Computed values

Formula & Space group & System & Theory & Remark & Formation enthalpy [eV] \\
\hline
CoNbAs & Pnma, no. 62 & V$_{Co}$[0], relative to the pure elements, supercell of 24 atoms & SevenNet-0 (machine-learned potential) & - & 0.3 \\
Ca$_3$Sb$_2$S$_4$Te$_2$ & C2/m, no. 12 & Te$_{Ca}$[0] (site 2 of 2), relative to the pure elements, supercell of 33 atoms & vdW-DF-cx & doubtful: it includes the strain energy of another functional's geometry & 5.9 \\